Ta3B2 (tantalum boride), (100)-oriented film, film thickness ~9 Å / PBE / lattice constant a 3.300 Å / lattice constant b 6.206 Å / mean distance to the nearest neighbour 2.172 Å / height between the outermost atoms 8.070 Å
zinc-blende InP [F-43m], Si substituting for In, 1 in 16 / LDA / lattice constant a 5.808 Å / mean distance from the doped site to its 4 nearest neighbours 2.295 Å / change in volume per atom -1.323 %
SnBi2Sb2Te7 [P-3m1, No. 164], Si dopant on a Sb site (SiSb), x_Si = 25% / PBE+D3(BJ) / lattice constant a 4.302 Å
Ti6Ir7Al16 [Fm-3m], Ge substituting for Al (9-fold site), 1 in 16 / PBE / lattice constant a 12.15 Å / mean distance from the doped site to its 9 nearest neighbours 2.660 Å / change in volume per atom 0.035 %